| Formula | Symmetry | System | Theory | Remark | Result |
|---|---|---|---|---|---|
| product-complex minimum on the gas-phase potential energy surface for the protolysis Ir(CH2CHCH2)(CO)3 + HI → IrI(CO)3 + CH3CHCH2 | - | total electron spin 0 | ωB97M-V//ωB97X-D3(BJ) | not checked against measurements | ΔH_298 with respect to the isolated reactants -127.9 kJ/mol |
| oxygen vacancy with incorporated hydrogen near the interface of amorphous SiO2 on amorphous InGaZnO4, model 2 | - | at a depth of 1.7 Å in amorphous SiO2 from interface 1 | HISS | one site in one model; a nearby site is lower; a lower state of another sort isn't counted; includes a wider rearrangement of the stack; the passivant doesn't stay bonded at the defect; not checked against measurements | binding energy of H relative to a free H atom (positive if bound), charge state +1 before and after binding 3.29 eV |
| copper | Fm-3m | decohesion at a (100) layer of tin atoms substituting for copper, Sn areal density 3.92 nm⁻², i.e. 1 per 4 in-plane primitive cells, uncharged cell, interlayer spacing 1.79 Å at the cut | PBEsol on rescaled r²SCAN geometries | not checked against measurements | rigid ΔW_sep per Sn atom (doped minus pure crystal) -1.06 eV; maximum traction under rigid separation (estimated at the r2SCAN peak-traction opening) 20.6 GPa; relative change in peak traction compared with the pure crystal, estimated at the r2SCAN peak opening -17.2 % |
| ZB indium(III) phosphide | - | O_{i} migration, path: the lowest for long-range travel, charge 0 | DFT (PBEsol) | the same calculation in r2SCAN missed its lab check | activation volume for migration (positive when the barrier increases with pressure) -3.2 Å3; biaxial strain sensitivity of the activation energy for migration, (001) plane, tension positive, signed minimum over orientations -10 meV/%; maximum ∂Em/∂ε_biax over orientations, (001) plane, tensile strain positive 56 meV/%; (∂Em/∂ε)_min over orientations, uniaxial stress along [110], tension positive -5 meV/%; upper limit over orientations of the slope of hopping barrier versus tensile strain, uniaxial loading along [110] 30 meV/% |